- MgB4 in Pnma: hybrid DFT (HSE06) calculated minimum direct energy gap 1.16 eV, volumetric mass density 2.54 g/cm³, decomposition energy (negative if stable) -13 meV/atom; vs measured: density 2.495 g/cm³ (pycnometry)
- Sr3TeO6 in P21/c, monoclinic: hybrid DFT (HSE06) calculated minimum direct energy gap 5.42 eV, volumetric mass density 5.44 g/cm³, decomposition energy (negative if stable) -174 meV/atom
- SnReO3 in R-3, rhombohedral, temperature: 300: Boltzmann equation in the hybrid HSE06+D3 orientationally averaged κph at T = 300 K from the BTE with HSE06 force constants 13.64 W m⁻¹ K⁻¹, min. principal κL (300 K, BTE, HSE06) 4.50 W m⁻¹ K⁻¹, highest-to-lowest directional ratio of lattice thermal conductivity κl at 300 K obtained by solving the BTE with HSE06 4.05, mode-averaged relative phonon linewidth ⟨Γ/ω⟩ (HSE06 + BTE, 300 K) 0.70 %, coherence (tunnelling) conductivity normalised to total κL at 300 K (HSE06 + BTE) 1.00 %
- MoON in P-6m2, hexagonal, start: PBEsol: G0W0@PBEsol τe at 2 eV (G₀W₀, PBEsol starting point) 5.0 fs, PBEsol+G₀W₀ inelastic mean free path (IMFP) of 2 eV electrons 2.4 nm, PBEsol+G0W0 quasiparticle lifetime of holes 2 eV below the Fermi level 9.7 fs, hot-hole inelastic scattering length at 2 eV by G0W0 starting from PBEsol 4.6 nm, PBEsol+G₀W₀ inelastic mean free path (IMFP) of 5 eV electrons 1.1 nm
- IrAl4 in C2/m, monoclinic: DFT (r2SCAN) volumetric mass density 5.95 g/cm³, decomposition energy (negative if stable) 25 meV/atom, E_coh 4.87 eV per atom, electronic density of states at the Fermi level N(EF) 0.27 per eV per atom
- Mg4InGa3Sb4Se4 in P3m1, trigonal: hybrid DFT (HSE06) calculated band gap 0.50 eV
- Zr9O2N4 in P-3c1: DFT (r2SCAN) V/N 14.4 Å³/atom
- CuZnAuSiTe4 in I-4, tetragonal: hybrid DFT (HSE06) magnetic moment 0.00 μB per atom
- TbNiC2 in Amm2, orthorhombic, (100)-oriented surface, spin polarisation off: DFT (r2SCAN) γ_surf 1.90 J/m^2
- AgPtRhO4 in P2/m, temperature: 300: hybrid DFT (HSE06) lattice thermal conductivity along the most conductive direction at 300 K from the Boltzmann transport equation with HSE06 87.48 W m⁻¹ K⁻¹, mean phonon thermal conductivity κph at 300 K for isotopically pure material (Boltzmann transport, HSE06) 57.54 W m⁻¹ K⁻¹, fraction of the scattering of heat-carrying phonons arising from four-phonon (4ph) processes in an HSE06 Boltzmann transport calculation at 300 K 17.0 %, phonon mean-free-path at a normalised accumulated thermal conductivity of 0.5 at 300 K (Peierls–Boltzmann equation, HSE06) 124.5 nm, BTE-calculated a-axis lattice thermal conductivity κL at T = 300 K at the HSE06 level 61.76 W m⁻¹ K⁻¹, b-axis lattice thermal conductivity at 300 K (HSE06, phonon BTE) 87.48 W m⁻¹ K⁻¹
- Lu5In5Te8Se2 in R-3m, rhombohedral, (0001)-oriented surface: DFT (r2SCAN) (remark: may be polar) γ_surf 0.51 J/m^2
- ScTe2 in Immm, orthorhombic: DFT (r2SCAN) V/N 27.6 Å³/atom
- Ni2Al2Ge2O9 in P-3c1, trigonal, (01-12)-oriented surface: r2SCAN+U ionization potential (IP) 6.15 eV
- KZn4As2P in P4/mmm: DFT (r2SCAN) r2SCAN high-frequency relative permittivity 9.57
- wurtzite ZnSe in P63mc, hexagonal: hybrid DFT (HSE06) magnetic moment 0.00 μB per atom
- LiPd2Ga in P63/mmc, hexagonal: DFT (r2SCAN) calculated band gap 0.00 eV